Simulation summary

rMS-RPBEl run on rhombohedral palladium(II) selenide (PdSe) (No. 160) finished: DOS near EF (about ±0.2 eV) = 0.459 states/eV per atom
r2SCAN run on tetragonal Cu2La(110) surface (No. 141), thickness t = 12.7 Å finished: surface energy per unit area = 1.03 J/m2
HSE06 run on tetragonal Co2CaBP(100) surface (No. 107), thickness t = 7.2 Å finished: DOS near EF (about ±0.2 eV) = 0.362 states/eV per atom
r2SCAN run on tetragonal Ga3CuBa2Ge4 (No. 115), neutral Ge(i) defect, 30-atom supercell finished: DOS near EF (about ±0.4 eV) = 0.286 states/eV per atom
PET-OMAD-S (machine-learned potential) run on monoclinic Ga4AgCa (No. 12) finished: lowest zone-centre optic mode frequency (negative when imaginary) = 38.18 cm⁻¹
optB88-vdW run on monoclinic HfSeTe (No. 8), neutral Vac(Hf) defect (next to 4 Se and 2 Te), 27-atom supercell, referenced to the pure elements (remark: doubtful: it includes the strain energy of another functional's geometry) finished: defect formation energy = 5.52 eV
rVV10 run on Bi4Sb2S2Te7 (P1), sheet, 1 layer finished: average distance from each atom to its closest neighbor = 3.011 Å, thickness excluding van der Waals radii = 7.626 Å, a-axis lattice constant = 4.316 Å, unit-cell parameter b = 22.52 Å
PET-MAD-S 1.6 (machine-learned potential) run on monoclinic Zn3CaGe2(100) surface (No. 12), thickness t = 7.2 Å finished: surface energy per unit area = 0.87 J/m2
HSE06 run on cubic tungsten trioxide (WO3) (No. 221) finished: calculated bandgap energy = 1.67 eV [lab value: WO3 (phase not stated): band gap = 2.8 eV (orthorhombic)]
HSE06 run on CuSi2P3 (Cc), As substituting for P (site 2 of 3), 1 in 18 (remark: doubtful: the cell isn't fully relaxed) finished: ΔE_sub = 0.30 eV
HSE06 run on triclinic Sn5Ge2Si9 (No. 1), neutral Si(Ge) defect (next to 1 Ge, 1 Si and 2 Sn), 32-atom supercell finished: calculated energy gap between occupied and unoccupied states = 0.072 eV
PBEsol run on monoclinic Al3Ga4InAs8 (No. 6), Fe(Ga) defect (site 4 of 4), 1/16 substitution finished: ΔE_sub = 2.03 eV
HSE06 run on tetragonal Pd5YSi (No. 123), neutral Vac(Pd) defect (11-fold site), 28-atom supercell finished: DOS near EF (about ±0.4 eV) = 0.147 states/eV per atom
PBEsol run on tetragonal Sn4AuNi (No. 123), neutral Sn(Au) defect, 24-atom supercell, referenced to the pure elements finished: defect formation energy = 1.22 eV
mBEEF run on tetragonal Al2Cu4Y (No. 139), Au(Cu) defect, 1/16 substitution (remark: doubtful: it includes the strain energy of another functional's geometry) finished: ΔE_sub = -0.78 eV
r2SCAN run on rhombohedral AgZnCu7Ca3 (No. 166) finished: crystal density = 6.152 g/cm³, average distance from each atom to its closest neighbor = 2.664 Å, a-axis lattice constant = 5.212 Å, c = 50.82 Å, mean Ag–neighbor distance (12 nearest neighbors) = 2.845 Å
PET-OMat-S+D3(BJ) (machine-learned potential) run on triclinic Pt4I3Br9 (No. 1) finished: V/N = 28.2 Å³/atom
HSE06 run on hexagonal PtYAs (No. 194), La(Y) defect (site 1 of 2), 1/12 substitution finished: ΔE_sub = -0.20 eV
PBEsol run on Al3MoTi2, thin (100)-oriented layer, thickness: approx. 8 Å, indexing: ordered cell finished: DOS near EF (about ±0.2 eV) = 0.614 states/eV per atom
HSE06 run on tetragonal Tl2BeGeTe4(001) surface (No. 121), thickness t = 16.4 Å finished: calculated lowest direct bandgap = 0.869 eV
HSE06 run on monoclinic Zn5CdO6 (No. 8), neutral Vac(O) defect (site 6 of 6), 24-atom supercell, referenced to the pure elements (remark: doubtful: it includes the strain energy of another functional's geometry) finished: defect formation energy = 4.17 eV
r2SCAN+SOC run on tetragonal Pd2TiHf3(110) surface (No. 99), thickness t = 9.1 Å (remark: doubtful: it includes the strain energy of another functional's geometry) finished: surface energy per unit area = 2.00 J/m2
PBEsol run on Sr2P (R-3m), (11-20) surface, 11.1 Å film finished: calculated bandgap energy = 0.00 eV
PBEsol run on FeCoNi2 (P-3m1), (11-20) surface, 7.4 Å film finished: surface energy per unit area = 2.78 J/m2
HSE12s run on monoclinic SnZr4Se10 (No. 12), two-dimensional (2D) nanosheet, 1L finished: calculated bandgap energy = 1.03 eV
AM05 run on orthorhombic LaMgNO(100) surface (No. 29), thickness t = 11.4 Å finished: calculated bandgap energy = 1.58 eV
HISS run on Hf2AlN (R-3m), neutral Al interstitial, 28-atom cell finished: DOS near EF (about ±0.4 eV) = 0.341 states/eV per atom
r2SCAN run on antifluorite magnesium silicide, Lu(Mg) defect, 1/32 substitution finished: a-axis lattice constant = 6.353 Å, average nearest-neighbor distance at the 4-coordinate dopant site = 2.757 Å, volume change per atom = 0.706 %
PBEsol run on Zr2RuRh (Amm2) finished: bulk modulus B = 184 GPa
PBEsol run on trigonal Hf5Si3 (No. 162), La(Hf) defect (15-fold site), 1/30 substitution finished: DOS near EF (about ±0.4 eV) = 0.498 states/eV per atom
r2SCAN run on MoCoNi2Si5 (I-4m2), (100) surface, 3.8 Å film finished: DOS near EF (about ±0.2 eV) = 0.810 states/eV per atom
HSE06 run on orthorhombic Sn3Pb4S7 (No. 44), neutral Vac(Pb) defect (site 3 of 4), 28-atom supercell finished: calculated width of the largest electronic gap close to EF = 0.713 eV, calculated energy gap between occupied and unoccupied states = 0.713 eV